Computed values

β-trisilicon tetranitride, magnesium-titanium pair (Mg_Si–Ti_Si), M_tot = 1 μ_B at q = +1, M_tot = 0 μ_B at q = 0 by r2SCAN + one-dimensional multiphonon theory with HSE06 coupling (remark: the spin is unsure; one charge would lose its carrier to a band; depends on the cell's size; such values missed their lab check badly, and real capture can be far faster) -> hole capture cross-section σ_p at 300 K via direct multiphonon emission, defect charge q = 0 before capture 6.2e-17 cm²
bare silicon (001) surface with a 2×1 reconstruction, band of the bend of GeH bonded to three Si (2 modes per cell) at the reacting site after the step SnH4(g) → SnH3* + H* (at neighbouring atoms of two dimers in one row (bare Ge and bare Ge)), supercell cross-section 2.4 nm² by r2SCAN+rVV10 (remark: the product may have lower forms) -> intensity-weighted band center in the harmonic approximation 573 cm⁻¹, harmonic wavenumber with deuterium substituted for hydrogen 408 cm⁻¹
Dy2O3 (dysprosia) in Ia-3, gold-for-dysprosium substitution, Wyckoff position 24d, coordinated by 6 O at an average distance of 2.28 Å by HSE06 (remark: a charge may not be stable; a further charge may be stable) -> lowest charge state that is stable -4 e
anatase titanium(IV) oxide, fluorine-magnesium pair (F_O–Mg_Ti), q = 0, S = 1/2, approximately C_2v symmetry by r2SCAN on HSE06 geometries (remark: this charge is never the stable one) -> net spin magnetization summed over all F sites 0.00 electrons, net spin magnetization summed over all Mg sites 0.00 electrons, net spin magnetization summed over all O sites 1.06 electrons, net spin magnetization summed over all Ti sites -0.06 electrons